With LDA, we obtain for the neutral H interstitial in rhombohedral Ca2SnBiO6 [R3] (30-atom host supercell) a mean density of states in a window of roughly ±0.4 eV centred on EF of 0.093 states/eV per atom. Calculations on a neutral missing B atom in monoclinic Ba2SrPt7B2 [C2/m] (36-atom host supercell) with BEEF-vdW yield a mean density of states in a window of roughly ±0.4 eV centred on EF of 0.308 states/eV per atom. In the lab, CdO (Fm-3m) shows a mean surface energy of 0.5 J/m² (rough surface enthalpy from heat of dissolution of powder, heat of solution calorimetry). Calculations on the (111) surface of CdO [Pm-3n] (3.6 Å film) with r2SCAN+rVV10 (remark: doubtful: it includes the strain energy of another functional's geometry) yield a surface energy per unit area of 0.7 J m-2. With r2SCAN+rVV10, we obtain for a neutral missing S atom (site 3 of 4) in orthorhombic Y2MnS4 [Cmc2_1] (pure-element reservoirs, 28-atom supercell) (remark: not the ground state) an energy of formation of 4.8 eV.